{"formula": "ZrPd6Sb", "sg": "P4/mmm", "xc": "r2SCAN", "DOS at the Fermi level (SOC included) [per eV per atom]": 0.49}